Task: estimate the DFT-PBEsol result for Ga2InP2Sb (I-4m2, tetragonal) (remark: doubtful: the gap is so narrow that the bands may be crossed or inverted).
Answer: calculated band gap 0.06 eV

Task: estimate the DFT-PBEsol result for a two-dimensional crystal of tungsten disulphide.
Answer: calculated band gap 1.93 eV

Task: estimate the DFT-PBEsol result for strontium calcium zirconium oxide (SrCaZr2O6) (P4/mmm, tetragonal) (on the lattice of SrCaTi2O6).
Answer: calculated band gap 3.36 eV

Q: What does DFT-PBEsol give for ordered CoGe0.4Si0.6 (P4/mmm, tetragonal) (at 8 GPa)?
A: The calculated band gap is 0.00 eV.